Simulation summary

When ordered Si0.5Ge2.5P4 (Cc) is calculated with WC (remark: doubtful: it includes the strain energy of another functional's geometry), the formation energy referenced to the P31c phases of Si3P4 and Ge3P4 is 1.571 meV per atom.
When ordered Si2.5Ge0.5P4 (Cc) is calculated with rev-vdW-DF2 (remark: doubtful: it includes the strain energy of another functional's geometry), the formation energy referenced to the P31c phases of Si3P4 and Ge3P4 is 2.911 meV per atom.
We ran rev-vdW-DF2 on ordered Si1.75Ge1.25P4 (P1) (remark: doubtful: it includes the strain energy of another functional's geometry) and found that its formation energy referenced to the P31c phases of Si3P4 and Ge3P4 is 2.828 meV per atom.